Computed values

ωB97M-V/SMD//B3LYP-D4 run on GeH2(GeH3)-H(aq), dash indicates the target bond, before onset of attack finished: Ge-H Wiberg bond order (bond to the leaving group) = 0.97, intrinsic atomic orbital charge on the central Ge = 0.27 e, intrinsic atomic orbital charge on the leaving H = -0.09 e, HOMO energy = -9.832 eV, LUMO energy (may be a diffuse state) = 1.434 eV
ωB97M-V/SMD//B3LYP-D4 run on first transition state in the aqueous oxidation of the Ge-H bond of GeH(GeH3)F-H (a cluster model of germanium) by H2O2, 3 further explicit waters, etchant at 1 mol/L, multistep oxidation; at this point: Ge-O forms and 2 H transfers finished: Ge-H Wiberg bond order (bond to the leaving group) = 0.94, intrinsic atomic orbital charge on the central Ge = 0.70 e, intrinsic atomic orbital charge on the leaving H = -0.10 e, Ge-O Wiberg bond order (forming bond) = 0.42
ωB97M-V/SMD//B3LYP-D4 run on aqueous Ge(SiH3)F2-H, before any attack on the bond shown by the dash finished: Ge-H Wiberg bond order (bond to the leaving group) = 0.91, intrinsic atomic orbital charge on the central Ge = 1.15 e, intrinsic atomic orbital charge on the leaving H = -0.08 e, HOMO energy = -10.631 eV, LUMO energy (may be a diffuse state) = 1.048 eV
ωB97M-V/SMD//B3LYP-D4 run on transition state in the aqueous oxidation of the Ge-H bond of GeH3-H by HO2⁻, 3 further explicit waters, etchant at 1 mol/L, one-step oxidation; at this point: Ge-O forms, H-O forms, Ge-H breaks, O-O breaks and H transfer (remark: probably too high, as this functional overestimates saddles with a long O-O bond) finished: Ge-H Wiberg bond order (bond to the leaving group) = 0.61, intrinsic atomic orbital charge on the central Ge = 0.41 e, intrinsic atomic orbital charge on the leaving H = 0.07 e, Ge-O Wiberg bond order (forming bond) = 0.20